Computed values

rev-vdW-DF2//r²SCAN+rVV10 predicts that RuO4 adsorbed on a full inhibitor layer of HCOOH (bound by HCOOH + OH* → CHO2* + H2O; 1.4 per nm²) on methylated amorphous SiO2 (a model of SiOCH), with 2.8 Si-CH3 and 1.4 OH per nm² (1.45 nm² cell) (remark: not checked against measurements; one patch of a glass that a learned potential made; the slab may have a lower form) has a molecular adsorption energy, E(surface + molecule) − E(surface) − E(molecule) of -0.39 eV.